Computed values

| formula | case | functional | remark | oxygen-17 hyperfine interaction tensor eigenvalue closest to zero [MHz] | intermediate-magnitude principal value of the ¹⁷O hyperfine tensor [MHz] | ¹⁷O A-tensor eigenvalue of largest magnitude [MHz] | core contribution to the ¹⁷O Fermi contact term [MHz] |
|---|---|---|---|---|---|---|---|
| hafnon (HfSiO4) | nearest-neighbor Al_Si–Si_Hf pair, charge 0, spin 1/2, about C1 symmetry, nucleus: O with 2 Si at 1.64 to 1.93 Å and 1 Hf at 2.19 Å, 2.48 Å from the atom with the most spin | HSE06 | a lower, rearranged state exists | -7.34 | -7.36 | -15.2 | 1.74 |